DFT results

Within HSE06 on r2SCAN geometries, an O atom (bonded to 1 Ga and 2 Zn; 1.59 Å from the defect) at an O vacancy holding two H (charge +2; as one H on metal and a hydroxyl; the missing O was bonded to 2 Ga and 1 Zn; nearest metals Ga at 1.8 Å, Ga at 1.9 Å, Zn at 2.3 Å, Zn at 2.7 Å and Zn at 3.6 Å) in a-GaZnO (Ga:Zn = 1:2) (remark: such values missed their lab check; a learned potential made the glass) is found to have a quadrupole coupling C_Q of ¹⁷O of 3.62 MHz.
Within r2SCAN, an O atom (bonded to 3 In and 1 Zn; to 3 In without the defect; 2.22 Å from the defect) at an O vacancy holding one H (charge +1; as H on metal; the missing O was bonded to 1 In and 3 Zn; nearest metals Zn at 2.0 Å, Zn at 2.1 Å, Zn at 2.4 Å, In at 2.5 Å and In at 3.0 Å) in In-Ga-Zn oxide (amorphous, 3:1:1 metal atomic ratio) (remark: such values missed their lab check; a learned potential made the glass) is found to have a quadrupole coupling C_Q of ¹⁷O of 2.65 MHz and a field-gradient asymmetry η of 0.87.
Within r2SCAN, an O atom (bonded to 2 Ga and 1 Zn; 3.23 Å from the defect) at an O vacancy (charge +2; the missing O was bonded to 2 Ga and 1 Zn; nearest metals Ga at 2.1 Å, Zn at 2.4 Å, Zn at 3.1 Å, Ga at 3.2 Å and Zn at 3.5 Å) in In-Ga-Zn oxide (amorphous, 1:1:2 metal atomic ratio) (remark: such values missed their lab check; a learned potential made the glass) is found to have a quadrupole coupling C_Q of ¹⁷O of 5.43 MHz and a field-gradient asymmetry η of 0.13.
An O atom (bonded to 2 In and 1 Ga at 1.84 to 2.28 Å) in amorphous In-Ga-Zn oxide (In:Ga:Zn = 2:1:3) (defect-free, quenched sample 2) was studied in LAK on r2SCAN geometries (remark: such values missed their lab check; a learned potential made the glass; the sign means little, as η is near 1), where its quadrupole coupling C_Q of ¹⁷O equals -3.75 MHz.
Within LAK on r2SCAN geometries, an O atom (bonded to 1 In, 1 Ga and 2 Zn at 1.89 to 2.30 Å) in InGaZnO4 (amorphous) (defect-free, quenched sample 3) (remark: such values missed their lab check; a learned potential made the glass) is found to have a quadrupole coupling C_Q of ¹⁷O of 2.72 MHz.
Within r2SCAN with semicore states, an O atom (bonded to 1 In, 1 Ga and 1 Zn at 1.85 to 2.05 Å) in In-Ga-Zn oxide (amorphous, 2:2:1 metal atomic ratio) (defect-free, quenched sample 6) (remark: such values missed their lab check; a learned potential made the glass) is found to have a quadrupole coupling C_Q of ¹⁷O of 5.22 MHz.
Within LAK on r2SCAN geometries, an O atom (bonded to 4 In; 3.86 Å from the defect) at an O vacancy (charge +2; the missing O was bonded to 1 In, 2 Ga and 1 Zn; nearest metals In at 2.2 Å, Ga at 2.2 Å, Ga at 2.4 Å, Zn at 3.1 Å and Ga at 3.2 Å) in amorphous In-Ga-Zn oxide (In:Ga:Zn = 4:2:3) (remark: such values missed their lab check; a learned potential made the glass; the structure isn't a minimum in HSE06) is found to have a quadrupole coupling C_Q of ¹⁷O of 1.84 MHz.
Within LAK on r2SCAN geometries, an O atom (bonded to 1 In, 1 Ga and 2 Zn; 2.63 Å from the defect) at an O vacancy holding one H (charge +1; as H on metal; the missing O was bonded to 1 Ga and 3 Zn; nearest metals Ga at 1.7 Å, Zn at 2.1 Å, Zn at 2.4 Å, Zn at 2.8 Å and Zn at 3.3 Å) in In-Ga-Zn oxide (amorphous, 1:3:6 metal atomic ratio) (remark: such values missed their lab check; a learned potential made the glass) is found to have a quadrupole coupling C_Q of ¹⁷O of -2.46 MHz.